Calculated properties

Task: estimate the RPBE result for ordered BiIn$_{0.5}$Ga$_{0.5}$O$_{3}$ (space group No. 146) (remark: doubtful: it includes the strain energy of another functional's geometry).
Answer: enthalpy of mixing ΔH$_{mix}$ from the R32 end members BiInO$_{3}$ and BiGaO$_{3}$ -2.660 meV atom⁻¹